First-principles data

We ran revTPSS on Mg2CoWO6 [#146] and found that its highest spin moment of any atom is 2.574 μ_B.
We ran PBEsol on K$_2$AuI$_5$ [C2/m] (remark: doubtful) and found that its hole eff. mass (directional harmonic avg.) is 0.169 m_0.
We ran PBEsol on the (110) surface of SrCuGe [I41md] (12.1 Å film) and found that its electronic DOS in a window of about ±0.2 eV centered on the Fermi energy is 0.616 states/eV per atom.
When the (101) surface of ScTa2Ga4 [I4/mmm] (4.2 Å film) is calculated with r2SCAN, the avg. NN distance r$_{NN}$ is 2.646 Å, the film thickness measured between the outermost atomic centers is 2.432 Å and the minimum interatomic distance is 2.530 Å.
We ran HSEsol on a (101)-oriented Zn$_2$GeTe$_4$ surface [I$\bar{4}$2m] (t$_{film}$ = 16.0 Å) and found that its theoretical bandgap is 1.6 eV.
We ran BEEF-vdW on Y$_6$Ni$_6$AlGa$_2$ [Immm] (remark: doubtful: it includes the strain energy of another functional's geometry) and found that its formation energy is -0.6 eV/atom.
We ran r2SCAN on a neutral Cu vacancy (site 1 of 3) in Cu2InAlO4 [C2/m] (32-atom cell) and found that its mean outward displacement of first-shell atoms from the defect site is 0.023 Å and its maximum atomic displacement in the host lattice is 0.100 Å.
When Bi$_{\mathrm{Ag}}^{0}$ in AgZnBi [C2/m] (simulation box of 24 atoms) is calculated with r2SCAN, the electronic DOS in a window of about ±0.4 eV centered on the Fermi energy is 0.300 states/eV per atom.
We ran r2SCAN on ordered Hf$_{0.5}$Ti$_{1.5}$Al [P$\bar{3}$m1] and found that its electronic DOS in a window of about ±0.4 eV centered on the Fermi energy is 0.920 states/eV per atom.
When Au$_{\mathrm{Mg}}$ (site 1 of 3) in ordered Mg$_{0.75}$Zn$_{0.25}$O [Cm] (1 out of 12) is calculated with r2SCAN, the lattice parameter along the a axis is 11.86 Å, the b-axis lattice constant is 3.254 Å, the unit-cell edge length c is 5.665 Å, the avg. dopant–NN distance (4 neighbors) is 2.220 Å and the volume change per atom is 2.274 %.
We ran HSE06 on a (10$\bar{1}$0)-oriented Sc$_3$Pd$_2$Ni surface [P$\bar{3}$m1] (t$_{film}$ = 7.9 Å) and found that its theoretical bandgap is 0.0 eV.
When Sc$_4$SiPS$_2$ [I$\bar{4}$m2] is calculated with r2SCAN, the electronic DOS in a window of about ±0.2 eV centered on the Fermi energy is 0.233 states/eV per atom.
When Sn$_{\mathrm{As}}$ (site 4 of 8) in ordered In$_{0.625}$Ga$_{0.375}$As [Pm] (1 out of 16) is calculated with r2SCAN (remark: doubtful: the moment doesn't fit the electron count, so bands are partly filled on this k-mesh), the theoretical occupied-unoccupied gap is 0.000 eV.
When ordered Si$_{0.125}$Ge$_{0.875}$ [Cm] is calculated with GFN1-xTB (tight binding), the mean atomic volume is 24 Å^3/atom.
We ran r2SCAN on S substituting for B in Mg2B [C2/m] (1 in 18) and found that its electronic DOS in a window of about ±0.4 eV centered on the Fermi energy is 0.278 states/eV per atom.
We ran HSE06+D3(BJ) on a freestanding sheet of GaAlSe$_3$ [C2/m] (1-layer-thick film) and found that its effective mass of electrons is 0.69 m_0.